Calculated properties

Calculations on a (210)-oriented surface of CrGe (P2_13) with DFT-r2SCAN yield a surface energy of 1.14 J/m².
With r²SCAN+rVV10, we obtain for GeHTaY (P4/nmm) a density of 8.95 g/cm³, a cohesive energy of 5.53 eV/atom and a states at Fermi level of 0.174 per eV per atom.
Calculations on a (121)-oriented surface of Cu4Ge4Tm3 (Immm) with RPBE yield an adsorption energy of H by RPBE of -0.295 eV, an adsorption energy of CO by RPBE of -0.61 eV and an adsorption energy of H less that of CO by RPBE of 0.31 eV.
With DFT-r2SCAN, we obtain for O8Rb3Ta (I-42m) an elongation of the equilibrium shape of 1, a flatness of the equilibrium shape of 1.11, a share of the equilibrium shape on its main form of face of 57 %, a mean surface energy of the equilibrium shape of 0.35 J/m², a formation energy of a 5 nm particle of -1.517 eV per atom and a sphericity of the equilibrium shape of 0.94.
With DFT-r2SCAN, we obtain for Cu8GaNb4O32Sr8Y3 (Imm2) a net magnetic moment of 0.00 μB per atom.
Calculations on CuGe24Sc4V23 (C2) with DFT-r2SCAN yield a net magnetic moment of 0.01 μB per atom.
Calculations on FeGe3La (I4mm) with DFT-r2SCAN yield a largest atomic moment of 1.71 μB, a magnetisation of 0.14 T, a size of the spin polarisation at Fermi level of 6 % and a lead of parallel spins over the best other order of 47 meV per magnetic atom.
Calculations on an interstitial chlorine atom (Cl_{i}) in stannite Cu2SiTe4Zn (I-42m) with the study of a defect (r²SCAN+rVV10, against HSE06's band edges) yield a defect's formation energy in mid-gap, under the growth that favours it of 2.99 eV and an interstitial's formation energy in mid-gap, from its element of 1.12 eV.
With r²SCAN+rVV10, we obtain for Cs3Au3Bi2 (R-3m) a volume of 36.8 Å³ per atom.
With DFT-r2SCAN, we obtain for Ti4N (P2/m) a shear modulus of 81 GPa and a Young's modulus of 206 GPa.
Calculations on Au4Na2Zn3 (Cmcm) with DFT-r2SCAN yield a net magnetic moment of 0.00 μB per atom.
With DFT-r2SCAN, we obtain for OsSiZr (Pnma) a surface energy of the lowest termination of the easiest face of 2.14 J/m².